crystal & symmetry & method & remark & ΔH_mix relative to In₃Ga₅As₈ (Amm2) and In₃Al₅As₈ (Amm2) [meV per atom] \\
\hline
Ga₄AlIn₃As₈ & Pm & DFT (r2SCAN) & doubtful: it includes the strain energy of another functional's geometry & 0.585 \\